Computed values

| crystal | system | functional | remark | adsorption energy before reaction (negative if bound) [eV] | reaction energy (from the separated reactants to the separated products) [eV] | reaction energy (from the separated reactants to the adsorbed products, before desorption) [eV] | desorption energy of the gaseous product [eV] |
|---|---|---|---|---|---|---|---|
| Si(100)-2×1 fully terminated by H–Si–Si–H dimers | reaction Si-H* + AlMeCl2 → Si-AlCl2* + CH4 (ligand exchange on a hydrogen-ended surface), cell area 1.18 nm² | RPBE//r²SCAN+rVV10 | not checked against measurements | 0.13 | -0.32 | -0.11 | -0.21 |